## amorphous SiO2 with a methylated surface, used as a model of SiOCH, having 2.8 Si-CH3 and 1.4 OH per square nanometer, reaction O-H* + GeH4 → O-GeH3* + H2, supercell area of 1.45 nm²
HSE06-D3(BJ)//r2SCAN+rVV10 results
remark: r2SCAN+rVV10 missed its lab check on barriers; one patch of a glass that a learned potential made; the slab may have a lower form
activation barrier (from the adsorbed state): 2.13 eV
transition-state energy (relative to the separated reactants): 1.73 eV

## Si(100)-2×1 with the dangling bond of every dimer atom saturated by one F, etch step F2(g) → F (on a further Si and a further Si) + F (on the site's own Si), with the surface's Si-Si parted (the first reaction of F2 near the Si-Si back bond of (*Ge)(*Si)SiF2; once the site has reacted with 1 F2; Ge in place of one of the site's Si neighbours), in-plane cell area of 1.18 nm²
r2SCAN+rVV10 results
remark: this method missed its lab check on barriers; another bond may react more easily; no saddle was found
activation barrier (from the start of the path): 0.00 eV